Simulation summary

With r²SCAN ΔSCF on r²SCAN+rVV10 geometries, we obtain for a Si atom (in Cl4Si2; bonded to Cl and Si, and to N of the surface) of the adsorbed product of the step N-Si(SiCl3)Cl2* + H → N-Si(SiCl3)Cl* + HCl (earlier: Si2Cl6 binds at N-H and loses Cl as HCl; SiCl3 = trichlorosilyl) on NH2- and NH-covered beta-phase Si3N4(0001) (6.0 and 6.0 per nm², respectively) (θ = 0.67 nm⁻²) (remark: not checked against measurements; the product may have lower forms) an initial-state Si 2p3/2 binding energy shift with respect to Si bound to 3 Cl and another Si in gaseous Si2Cl6 of -2.43 eV.